First-principles data

GGA-PBEsol run on In4Ga2P3As3 [P3m1] finished: elastic constant C44 = 28.45 GPa, Poisson's ratio (Hill average) = 0.285, Vickers hardness (empirical estimate) = 4.825 GPa, longitudinal speed of sound in a polycrystal = 4.572 km/s, transverse speed of sound in a polycrystal = 2.507 km/s, elastic Debye temperature = 284.8 K
GGA-PBEsol run on RhPt2Zn4 intermetallic [I4/mmm] finished: elastic constant C44 = 90.28 GPa, Poisson's ratio (Hill average) = 0.339, longitudinal speed of sound in a polycrystal = 4.520 km/s, transverse speed of sound in a polycrystal = 2.231 km/s, elastic Debye temperature = 302.1 K
MACE-MPA-0 (machine-learned potential) run on cadmium zinc selenide (CdZn6Se7) [R3m] finished: elastic constant C44 = 19.22 GPa, Poisson's ratio (Hill average) = 0.313, longitudinal speed of sound in a polycrystal = 4.068 km/s, transverse speed of sound in a polycrystal = 2.121 km/s, elastic Debye temperature = 243.0 K
PET-OMat-S (machine-learned potential) run on Ba2AgP [R3m] finished: elastic constant C44 = 11.56 GPa, Poisson's ratio (Hill average) = 0.261, longitudinal speed of sound in a polycrystal = 2.949 km/s, transverse speed of sound in a polycrystal = 1.677 km/s, elastic Debye temperature = 162.8 K
B3LYP+SOC run on francium barium fluoride (FrBaF3) [R3c] finished: elastic constant C44 = 12.13 GPa, highest zone-centre vibration of the computed cell = 363.9 cm⁻¹, Poisson's ratio (Hill average) = 0.331, longitudinal speed of sound in a polycrystal = 2.920 km/s, transverse speed of sound in a polycrystal = 1.466 km/s, elastic Debye temperature = 164.1 K
PET-OMat-S (machine-learned potential) run on indium aluminum arsenide (In5AlAs6) [P-4m2] finished: elastic constant C44 = 36.07 GPa, Poisson's ratio (Hill average) = 0.271, Vickers hardness (empirical estimate) = 4.139 GPa, longitudinal speed of sound in a polycrystal = 4.137 km/s, transverse speed of sound in a polycrystal = 2.319 km/s, elastic Debye temperature = 251.5 K
MACE-MPA-0 (machine-learned potential) run on Cd2Hg2STe3 [R3m] finished: elastic constant C44 = 10.84 GPa, Poisson's ratio (Hill average) = 0.340, longitudinal speed of sound in a polycrystal = 2.890 km/s, transverse speed of sound in a polycrystal = 1.423 km/s, elastic Debye temperature = 146.2 K
MACE-MPA-0 (machine-learned potential) run on MgIr2Al3 intermetallic [P4/mmm] finished: elastic constant C44 = 41.81 GPa, Poisson's ratio (Hill average) = 0.300, longitudinal speed of sound in a polycrystal = 4.734 km/s, transverse speed of sound in a polycrystal = 2.531 km/s, elastic Debye temperature = 338.4 K
EAM (force field) run on Zr4Au intermetallic [I4/mmm] finished: elastic constant C44 = 42.08 GPa, Poisson's ratio (Hill average) = 0.385, longitudinal speed of sound in a polycrystal = 4.056 km/s, transverse speed of sound in a polycrystal = 1.756 km/s, elastic Debye temperature = 208.8 K
PET-OMat-S (machine-learned potential) run on SrYAu2Zn2 intermetallic [P-3m1] finished: elastic constant C44 = 17.06 GPa, Poisson's ratio (Hill average) = 0.362, longitudinal speed of sound in a polycrystal = 3.106 km/s, transverse speed of sound in a polycrystal = 1.444 km/s, elastic Debye temperature = 169.2 K
PET-OMAD-S (machine-learned potential) run on In2Al4P5Bi [P3m1] finished: elastic constant C44 = 25.85 GPa, Poisson's ratio (Hill average) = 0.311, longitudinal speed of sound in a polycrystal = 5.100 km/s, transverse speed of sound in a polycrystal = 2.669 km/s, elastic Debye temperature = 309.5 K
GGA-PBEsol run on TiMo2Mn intermetallic [F-43m] finished: elastic constant C44 = 79.20 GPa, Poisson's ratio (Hill average) = 0.317, longitudinal speed of sound in a polycrystal = 6.517 km/s, transverse speed of sound in a polycrystal = 3.376 km/s, elastic Debye temperature = 466.7 K
MACE-MPA-0 (machine-learned potential) run on ZrPd2Zn3 [P4mm] finished: elastic constant C44 = 55.72 GPa, Poisson's ratio (Hill average) = 0.375
GGA-PBEsol run on sodium scandium titanium oxide (NaScTi2O6) [R3] finished: elastic constant C44 = 52.41 GPa, highest zone-centre vibration of the computed cell = 795.1 cm⁻¹, Poisson's ratio (Hill average) = 0.303, longitudinal speed of sound in a polycrystal = 7.733 km/s, transverse speed of sound in a polycrystal = 4.107 km/s, elastic Debye temperature = 617.8 K
PET-OMAD-S (machine-learned potential) run on In2BP3 [I-4m2] finished: elastic constant C44 = 40.83 GPa, Poisson's ratio (Hill average) = 0.309, Vickers hardness (empirical estimate) = 5.635 GPa, longitudinal speed of sound in a polycrystal = 5.413 km/s, transverse speed of sound in a polycrystal = 2.845 km/s, elastic Debye temperature = 348.9 K
PET-MAD-S 1.6 (machine-learned potential) run on SrSn2Bi intermetallic [P4/mmm] finished: elastic constant C44 = 18.56 GPa, Poisson's ratio (Hill average) = 0.330, longitudinal speed of sound in a polycrystal = 2.904 km/s, transverse speed of sound in a polycrystal = 1.461 km/s, elastic Debye temperature = 157.4 K